cubic diamond (carbon), S–Be defect pair (SC–BeC), charge 0, atom: S with 3 C at 1.70 to 1.71 Å and 1 Be at 1.76 Å, part of the defect; r2SCAN ΔSCF (remark: such values missed their lab check, which had only other elements; one k-point can split like atoms by about 0.3 eV); S 2p BE shift referenced to the sulfur-on-carbon defect with charge +2 -3.67 eV; initial-state term of ΔE_B(S 2p) (reference: S on the C site, defect charge +2) -3.82 eV; final-state screening term in ΔE_B(S 2p) relative to S_C(q = +2) 0.15 eV
cubic zinc(II) sulfide, vacancy–Ag defect pair (VS–AgZn), charge +1, atom: S with 3 Zn at 2.28 to 2.31 Å and 1 Ag at 2.42 Å, 2.4 Å from the defect; r2SCAN ΔSCF (remark: such values missed their lab check, which had only other elements); S 2p core-level shift relative to the perfect crystal -0.05 eV; S 2p initial-state CLS vs. defect-free bulk -0.04 eV; final-state term of the S 2p CLS (referenced to the defect-free bulk) -0.01 eV
4H-SiC (space group P63mc), S on C's site next to vanadium (V, which isn't a vacancy) on Si's site, 4H polytype, charge +3, on the C site with 4 Si at 1.89 Å and the Si site with 4 C at 1.88 to 1.89 Å, atom: S with 3 Si at 2.20 Å and 1 V at 2.47 Å, part of the defect; HSE06 ΔSCF on r2SCAN geometries (remark: such values missed their lab check, which had only other elements); S 2p BE shift referenced to the sulfur-on-carbon defect with charge +2 -0.08 eV